DFT results

HSE06 on r2SCAN geometries gives an In atom (bonded to 4 O and 1 H; to 6 O without the defect; 1.87 Å from the defect) at interstitial H (charge -1; as H on metal; nearest metals In at 1.8 Å, In at 1.9 Å, Zn at 2.8 Å, Zn at 3.0 Å and Zn at 3.3 Å) in low-density a-InGaZnO$_{4}$ (ρ = 5.24 g/cm³) (remark: such values missed their lab check, which had only other elements; a learned potential made the glass; usually not the lowest form at this charge; includes a lasting rearrangement of the glass) a QCC C_Q for In-115 of 214 MHz.